Calculations on cubic Ti₄C₃N (Pm3̄m, #221) with GGA-PBEsol yield a V/N of 9.7 Å³ per atom.